First-principles data

According to PBE, Zr$_{3}$In (space group I4/mmm, tetragonal) has a mass density of 7.14 g cm⁻³, an energy relative to the most stable decomposition products of 28 meV atom⁻¹, a cohesive energy of the solid of 5.45 eV/atom and a D(E$_{F}$) of 0.98 per eV per atom.

At the r2SCAN level, AgHf$_{4}$N$_{3}$ (space group R$\bar{3}$m, rhombohedral) shows a mass density of 12.98 g cm⁻³, an energy relative to the most stable decomposition products of 70 meV atom⁻¹, a cohesive energy of the solid of 6.75 eV/atom and a D(E$_{F}$) of 0.21 per eV per atom.

At the r2SCAN level, lithium hexafluorobismuthate (space group R$\bar{3}$, rhombohedral) shows a mass density of 5.18 g cm⁻³ and an energy relative to the most stable decomposition products of -108 meV atom⁻¹.

At the r2SCAN level, Li$_{2}$PtAl (space group F$\bar{4}$3m, cubic) shows a mass density of 7.21 g cm⁻³, an energy relative to the most stable decomposition products of -18 meV atom⁻¹, a cohesive energy of the solid of 3.83 eV/atom and a D(E$_{F}$) of 0.33 per eV per atom.